First-principles data

oxygen vacancy in amorphous In–Ga–Zn–O (In:Ga:Zn = 3:2:1), site mean, E_F set to the CBM, μ = ½E(O2); HSE06 (remark: a learned potential made the glass; not checked against measurements); ΔE_f (charge +2): 3.01 eV
adsorbate-free Cu(111) surface, ordered monolayer of the thiol C6H6S (R-SH → RS* + ½ H2, R = phenyl), 4.55 molecules/nm², 2 per cell; rev-vdW-DF2 (remark: not checked against measurements; without the metal adatoms that real thiolates bind); ΔE_rxn per molecule (vs uncoated surface + gas, negative if favourable): -1.34 eV; areal reaction energy ΔE/A (uncoated surface and gas as reference, ΔE < 0 favorable): -6.1 eV/nm²
3C-carborundum, H_i-V_C associate, 3C polytype, charge 0, spin 1/2, about C2v symmetry, nucleus: Si with 1 H at 1.63 Å and 3 C at 1.87 to 1.89 Å, with the most spin, mean of 2 alike; HSE06 (remark: the isotropic part lacks core polarization); isotropic hyperfine constant a(²⁹Si): -277 MHz; anisotropic ²⁹Si hyperfine constant b (A∥ = a + 2b): -35.9 MHz
titanium disilicide (TiSi2) [Fddd, no. 70], V_Si–B complex, B with 3 Si and 3 Ti neighbors; r²SCAN (remark: not checked against measurements); E_b of interstitial B to the vacancy (no ZPE, E_b > 0 for attraction): 1.29 eV; vacancy trapping energy of interstitial boron with zero-point correction (positive when trapping is favorable): 1.31 eV
gaseous Te(iPr)2; PBE0-D3(BJ); dipole moment μ: 1.64 D; HOMO energy, E_HOMO: -5.60 eV; calculated ε_LUMO − ε_HOMO: 5.20 eV; E_ZPVE: 491.5 kJ/mol; S⦵(298 K): 419 J/(mol K); ω of the strongest IR band (harmonic): 3030 cm^-1
the gas-phase reaction ZnMe(iPr) → ZnMe + iPr; r²SCAN-D4//PBE0-D3(BJ) (remark: the same calculation in ωB97M-V missed its lab check); BDE at 298 K: 235.6 kJ/mol
gas-phase reaction between WCl5 and SiF2 yielding the insertion product W(SiClF2)Cl4; ωB97X-D3(BJ); ΔS_rxn at 298 K and 1 bar: -166.8 J/(mol K); zero-point energy difference (products minus reactants): 8.3 kJ/mol
α-quartz SiO2 [P3221], interstitial N, in its lowest form at each charge; HSE06 (remark: the supercell may bias an open shell's anisotropy; not checked against measurements); lowest principal value of the force dipole tensor at defect charge q = 0 (positive when it dilates the crystal): 0.1 eV; median of the three elastic dipole tensor eigenvalues for the defect with charge 0 (positive when the crystal tends to expand): 2.6 eV; maximum eigenvalue of the elastic dipole tensor P_ij for q = 0 (positive = expansive): 3.8 eV